First-principles data

Within r2SCAN with HSE06 band edges, a vacant O site (Va$_\text{O}$) in barium strontium gold oxide (BaSr$_4$Au$_2$O$_8$) (space group I4/mmm, #139) (remark: further charges may be stable) is found to have a ZPL energy for electron capture by the +1 charge state of 1.65 eV, a Franck–Condon relaxation energy on electron trapping by the +1 charge state of 0.81 eV, an average phonon energy for electron capture in charge state +1 of 41 meV, a lower bound on the Huang–Rhys factor S for electron capture in charge state +1 of 19.9, a classical CC-diagram barrier to nonradiative electron trapping by a defect of charge +1 of 0.22 eV and a photoluminescence peak energy for radiative recombination of a conduction-band electron with the defect in charge state +1 of 0.84 eV.
Within r2SCAN+rVV10 with HSE06 band edges, Cl on the S site (Cl$_\text{S}$) in Ba$_3$Sb$_2$S$_7$ (space group C2/c, #15) (crystallographic site 8f, atomic coordinates (0.25, 0.1, 0.63)) (remark: further charges may be stable) is found to have a ZPL energy for hole capture by the 0 charge state of 1.46 eV, a relaxation energy E$_{rel}$ (hole capture, initial charge 0) of 0.67 eV, a mean phonon energy of the q → q + 1 hole-capture transition with q = 0 of 18 meV, a lower limit on the Huang–Rhys factor for hole capture by a center of charge 0 of 37.2, a classical energy barrier for hole capture by multiphonon emission at charge 0 of 0.24 eV and an emission maximum assuming radiative hole capture by a center of charge 0 of 0.79 eV.
Within r2SCAN+rVV10 with HSE06 band edges, a vacant Se site (Va$_\text{Se}$) in Cd$_2$SeS (space group P-4m2, #115) (remark: further charges may be stable) is found to have a ZPL energy for electron capture by the +1 charge state of 1.29 eV, a Franck–Condon relaxation energy on electron trapping by the +1 charge state of 0.97 eV, an average phonon energy for electron capture in charge state +1 of 10 meV, a lower bound on the Huang–Rhys factor S for electron capture in charge state +1 of 92.4 and a classical CC-diagram barrier to nonradiative electron trapping by a defect of charge +1 of 0.03 eV.
In on Zn's site in ZnP2S6 (space group C2/c) was studied in r2SCAN with HSE06 band edges (remark: further charges may be stable), where its ZPL energy for hole capture by the -1 charge state equals 1.75 eV, its relaxation energy E$_{rel}$ (hole capture, initial charge -1) equals 0.54 eV, its mean phonon energy of the q → q + 1 hole-capture transition with q = -1 equals 34 meV, its lower limit on the Huang–Rhys factor for hole capture by a center of charge -1 equals 15.9, its classical energy barrier for hole capture by multiphonon emission at charge -1 equals 0.68 eV and its emission maximum assuming radiative hole capture by a center of charge -1 equals 1.21 eV.